DFT results

With r²SCAN, we obtain for VTiTaC₃ in No. 107 (under biaxial strain of -0.8% in the (001) plane) an average DOS within approximately ±0.2 eV of the Fermi level of 0.420 states/eV per atom.

With GGA-PBE, we obtain for niobium (Nb) an average DOS within approximately ±0.2 eV of the Fermi level of 1.565 states/eV per atom and an average Fermi velocity of 5.440 10⁵ m/s.

With GGA-PBEsol, we obtain for Hf₂TiCN₂ in No. 107 (under biaxial strain of -1% in the (001) plane) an average DOS within approximately ±0.2 eV of the Fermi level of 0.300 states/eV per atom, an E(ε) − E(0) of 4.759 meV/atom and an avg. in-plane stress (+ = tension) of -7.030 GPa.

With BLYP, we obtain for L11 PtCu in R-3m (+1% biaxial strain in the (0001) plane) an average DOS within approximately ±0.2 eV of the Fermi level of 0.478 states/eV per atom, an average Fermi velocity of 6.712 10⁵ m/s and an avg. in-plane stress (+ = tension) of 2.446 GPa.

Calculations on MgAg₅Cd₄ in No. 123 (under biaxial strain of -3% in the (110) plane) with TPSS yield an average DOS within approximately ±0.2 eV of the Fermi level of 0.244 states/eV per atom.

Calculations on Hg₅ZnP₂BiAs in No. 38 with GGA-PBE (remark: doubtful) yield an average DOS within approximately ±0.2 eV of the Fermi level of 0.174 states/eV per atom.

Calculations on SnGeSe4 in P-3m1 with DFT-LDA yield an average DOS within approximately ±0.2 eV of the Fermi level of 0.192 states/eV per atom.

With GGA-PBEsol, we obtain for RuPdNi2Si4 in Pm an average DOS within approximately ±0.2 eV of the Fermi level of 0.250 states/eV per atom.

With vdW-DF-C09, we obtain for MgPd3 in Cmmm (-2.4% uniaxial strain along [001]) (remark: doubtful: the average over energy may be far from the value at the Fermi level itself, and can even change the other way) an average DOS within approximately ±0.2 eV of the Fermi level of 0.697 states/eV per atom and an average Fermi velocity of 4.137 10⁵ m/s.

With GGA-PBEsol, we obtain for ZnPtSe2 in P-3m1 an average DOS within approximately ±0.2 eV of the Fermi level of 0.511 states/eV per atom and an average Fermi velocity of 5.158 10⁵ m/s.

With SCAN, we obtain for FeNiB in No. 69 (under biaxial strain of -3% in the (010) plane) an average DOS within approximately ±0.2 eV of the Fermi level of 0.559 states/eV per atom, a DOS spin polarization near E_F of -46.68 % and a maximum site-projected spin moment of 2.312 μB.

Calculations on Pt₃Cd₃Ga₂ in No. 25 (under an applied pressure of 4 GPa) with GGA-PBEsol yield an average DOS within approximately ±0.2 eV of the Fermi level of 0.331 states/eV per atom.